Computed values

Within r2SCAN+rVV10, a loss peak (mostly the Si-H stretch of SiH bonded to three Si) in the infrared difference spectrum (after less before, reacting groups only, field normal to the surface, 20 cm-1 line width) of the step SiH2Cl2(g) → SiHCl2* + H* (at two neighbouring top atoms (bare Si and bare Si)) on Si(111) covered with hydrogen except at the reacting site (1.2 nm² per periodic cell) (remark: the product may have lower forms) is found to have a harmonic frequency ω of 2148 1/cm. A C dopant on an O site neighboring a H interstitial in monoclinic HfO2 (space group P21/c) (charge +3, at a 3-fold site of O, C1 symmetry, local vibrational mode: the highest of 5, mainly a stretch of C-H) was studied in RPBE at r2SCAN's lattice, where its harmonic frequency ω equals 3103 1/cm. Within rev-vdW-DF2, the band of the antisymmetric Mo-O stretch of O bonded to Mo and Si (mixed with the Si-O stretch of OH bonded to Si; one mode per cell) at the reacting site after the step O-H* + O-MoCl4* → (O)2MoCl3* + HCl (earlier: MoCl5 binds at O-H and loses Cl as HCl) on amorphous SiO2 surface model (OH coverage = 4.1 nm⁻²) (1.5 nm² per periodic cell) (remark: such values missed their lab check in r2SCAN+rVV10; one small patch, and a learned potential made the glass; the product may have lower forms) is found to have a harmonic frequency ω of 937 1/cm.